HSE06 on r2SCAN geometries predicts that SnO2 (P42/mnm) with V on 4.17% of the Sn sites (1.1×10²¹ cm⁻³) (periodic array of neutral dopants, at the undoped r2SCAN lattice, no spin-orbit coupling) (remark: not checked against measurements) has a calculated centroid of the majority-spin V d-derived in-gap level, measured from the valence band maximum of 0.050 eV, a calculated low-energy edge of the majority-spin vanadium d level in the forbidden gap, referenced to the valence band top of 0.04 eV, a calculated highest energy of the majority-spin V d-like gap state above the top of the valence band of 0.060 eV, a filling of the majority-spin V d level in the gap of 100 % and a V weight of the majority-spin V d level in the band gap of 68 %.

r2SCAN on HSE06 geometries gives a Ba substitutional on Hf next to Li in an interstitial position (Ba$_\text{Hf}$–Li$_\text{i}$) in baddeleyite-type hafnium oxide (charge 0, spin 1/2, about C1 symmetry, nucleus: Hf with 7 O at 1.96 to 2.30 Å, 2.3 Å from the atom with the most spin) (remark: this charge is never the stable one; the isotropic part lacks core polarization) an isotropic hyperfine coupling constant of ¹⁷⁷Hf of -15.3 MHz and a dipolar ¹⁷⁷Hf hyperfine coupling constant T (A∥ = a$_{iso}$ + 2T) of -0.65 MHz.

ωB97M-V//ωB97X-D3(BJ) gives the gas-phase dissociation SbCl2(OtBu)⁻ → SbCl(OtBu) + Cl⁻ (remark: not checked against measurements) an energy change on dissociation at 0 K of 1.47 eV.

optB88-vdW//rev-vdW-DF2 gives CH adsorbed on Al-terminated θ-CuAl2(001) precovered with 5.5 N per nm² (1.46 nm² cell) (remark: the same calculation in rev-vdW-DF2 missed its lab check on clean surfaces; the surface itself rearranges) a formation energy relative to CH$_4$(g) and H$_2$(g) of 0.27 eV and a change in adsorption energy relative to the clean surface (positive = weaker binding) of -0.36 eV.

r2SCAN+rVV10 gives a gain peak (mostly the C-H stretch of CH bonded to two C and Ru; the lower in wavenumber of 2 such) in the infrared difference spectrum (after less before, reacting groups only, field normal to the surface, 20 cm-1 line width) of the step RuCp2 → Ru(C5H5)* + C5H5* on Ru(0001) with no preadsorbed species (slab model with a cell area of 1.0 nm²) (remark: not checked against measurements; the product may have lower forms) an IR intensity gain per cell, expressed as a single line of equal peak height of 1.0 km/mol.

ωB97M-V/SMD//B3LYP-D4 gives Ge-Si bond breaking by HF$_2$⁻(aq) in SiGe modeled as a Ge(SiH$_3$)(OH)F-SiH$_3$ cluster (with 3 extra explicit water molecules and 1 M etchant, via an associative route) (remark: this method missed its lab check; ωB97M-V's barriers for Ge and SiGe are far above those from measured etch rates) a gas-phase electronic energy component of the Gibbs free energy of activation at 25 °C of 30.0 kJ mol⁻¹, a solvation part of ΔG$_{act}$ (continuum model, T = 25 °C) of 70.6 kJ mol⁻¹, a ΔZPE‡ at 25 °C of -9.7 kJ mol⁻¹, a thermal enthalpy term ΔH‡_therm of the Gibbs energy of activation at 25 °C of 0.7 kJ mol⁻¹ and a −TΔS contribution to ΔG‡ at 25 °C of 51.8 kJ mol⁻¹.

DD-PBE0 on HSE06 geometries gives Rh on Hf's site in HfZrO4 (space group Pc) (polar orthorhombic phase, Hf and Zr in alternate (001) planes, charge 0, spin 1/2, about C1 symmetry, nucleus: Hf with 7 O at 2.02 to 2.35 Å, 3.44 Å from the atom with the most spin) (remark: hardly checked against measurements for such a metal; the isotropic part lacks core polarization) an isotropic hyperfine coupling constant of ¹⁷⁷Hf of 2.62 MHz and a dipolar ¹⁷⁷Hf hyperfine coupling constant T (A∥ = a$_{iso}$ + 2T) of 0.53 MHz.

rev-vdW-DF2 predicts that HCOO adsorbed on Mo(321) precovered with 1.2 PhEt per nm² (1.67 nm² cell, PhEt: ethylbenzene) (remark: this method missed its lab check on clean surfaces) has a ΔE$_f$ (vs. H$_2$O(g), CH$_4$(g), H$_2$(g)) of -0.43 eV.

HSE06 on r2SCAN geometries predicts that the recoil ejection of GaF from the surface of a-InGaZnO$_4$ with each replaced O exchanged for 2 F, 3.4 per nm², starting from the bare surface (kick along the outward normal to the group GaF as a whole with ligands that it shared with its neighbours, which has 2 Ga-O, 2 Ga-F and 1 F-Zn bonds to the surface and whose Ga lies 1.52 Å below the highest atom, 1.16 nm² cell at 0 K) (remark: not checked against measurements; a learned potential made the glass) has a rigid separation energy of neutral GaF from the surface (no atoms relaxed) of 9.89 eV.

DFT (r2SCAN) predicts that the Co_Cu–Cl_Cu defect pair in copper (space group #225) (supercell of 108 sites, pair distance 2.37 Å, ideal sites 2.53 Å apart, 4 shared host neighbours) (remark: a lower filling of the d orbitals may be missing) has a magnetic moment on the Co atom of 1.78 Bohr magnetons and a magnetic moment on the Cl atom of 0.00 Bohr magnetons.

PBEsol on rescaled r2SCAN geometries predicts that one fluorine atom introduced into the amorphous WSi$_2$ structure (one supercell, highest-energy transition state of the easiest percolating path, with Si atoms at 1.69, 2.31 and 2.60 Å, ZPE not included) (remark: not checked against measurements; a most stable site has a host atom moved to another place, and a lower one may have been missed; an unconverged hop may be higher; for H in metallic glasses such barriers are mostly above the measured ones; a learned potential made the glass) has a diffusion activation energy of 2.74 eV.

hybrid DFT (HSE06) gives Au in an interstitial position (Au$_\text{i}$) in ferroelectric lithium tantalate (remark: a lower state may be missing; spin-orbit coupling matters here, and is left out; a less sure level; less sure for a partly filled d or f shell; the host's gap is unsure; the guest may have taken a host atom's site; this method missed its lab check) a trap level E$_t$ − E$_v$ (3+/1+) of 2.15 eV and a trap depth E$_c$ − E$_t$ (3+/1+) of 3.28 eV.

DFT (r2SCAN) gives a Zn atom (bonded to 4 O at 1.96 to 2.16 Å) in Ga-Zn-O in the amorphous phase (Ga:Zn at. ratio 1:5) (undefected host, quenched structure no. 6) (remark: such values missed their lab check; a learned potential made the glass) a ⁶⁷Zn quadrupolar coupling constant C_Q of 18.3 MHz and an electric-field-gradient (EFG) asymmetry η of 0.18.

DFT (r2SCAN) gives amorphous Ru$_{46}$W$_{28}$N$_{26}$ with one Ru atom replaced by Pt (mean value over the sites sampled) (remark: a learned potential made the glass) a Bader partial charge of platinum of -0.54 e, a Bader atomic volume of Pt of 16.9 Å^3, a magnetic moment on Pt of 0 Bohr magnetons and a shortest Pt–X distance (X = any atom) of 2.17 angstrom.

PBEsol on r2SCAN+rVV10 geometries predicts that Be-doped rock-salt MgO (8 Be replacing Mg in 16 formula units) (most stable configuration found, fully relaxed, I41/a symmetry, pseudocubic a ≤ b ≤ c) (remark: not checked against measurements; the rock-salt cell is probably only metastable; the rock-salt cell is far from its ideal form) has a site-averaged aa component of the O Born effective charge tensor of -1.84 e, a mean Born charge of oxygen in the b direction of -1.87 e and a mean Z*$_{cc}$(O) of -1.87 e.

HISS gives In_Hf near the a-HfO$_2$/a-In$_3$GaZn$_2$O$_8$ interface (in a-HfO$_2$ at 0.7 Å from interface 2, site with 8 bonds to O, E$_F$ set at the a-In$_3$GaZn$_2$O$_8$ valence-band edge, against tetragonal In and hcp Hf phases) (remark: one site in one model; includes a wider rearrangement of the stack; a hybrid's energy for a metal is a doubtful reference; not checked against measurements) a formation energy, charge state +1 of 6.64 eV.